ωB97M-V//ωB97X-D3(BJ) run on gas-phase dissociation GaF3(NHMe2)⁺ (in loosely held pieces) → GaF3⁺ + HNMe2 (remark: not checked against measurements) finished: dissociation energy at 0 K = 6.08 eV
DFT-r2SCAN run on Al2O3 (space group R-3c), corundum-type structure, in shear on (01-12) along [0-111], other stresses relaxed finished: distance between the Al-O neighbours that the load stretches most (at 0% shear strain) = 1.967 Å, distance between the Al-O neighbours that the load stretches most (at 1.4% shear strain) = 1.971 Å, distance between the Al-O neighbours that the load stretches most (at 3.5% shear strain) = 1.979 Å, distance between the Al-O neighbours that the load stretches most (at 7% shear strain) = 1.998 Å, distance between the Al-O neighbours that the load stretches most (at 10.5% shear strain) = 2.025 Å, distance between the Al-O neighbours that the load stretches most (at 14% shear strain) = 2.067 Å
RPBE//rev-vdW-DF2 run on adsorbed CH3OH on Ir(111) with preadsorbed F at 13.6 atoms/nm², slab cell with a surface area of 1.03 nm² (remark: the same calculation in rev-vdW-DF2 missed its lab check on clean surfaces) finished: adsorption energy (negative if bound) = -0.90 eV, change in adsorption energy from the clean surface (positive if weaker) = -0.86 eV
DFT-r2SCAN run on non-crystalline In–Ga–Zn oxide with [In]:[Ga]:[Zn] = 10:1:1, In atom (with a share of the trapped electrons; neighbours O at 2.10, 2.15 and 2.15 Å; nearest metal In at 2.74 Å; 2.76 Å from the defect) at interstitial H (charge -1; as a hydroxyl; nearest metals In at 2.6 Å, Zn at 2.6 Å, In at 2.7 Å, In at 2.8 Å and Zn at 2.9 Å) (remark: such values missed their lab check, which had only other elements; a learned potential made the glass; it may ionize in a larger cell; metals trap two of the electrons, and in HSE06 such forms are almost never as stable as charge +1) finished: quadrupole coupling C_Q of ¹¹⁵In = 273 MHz, field-gradient asymmetry η = 0.64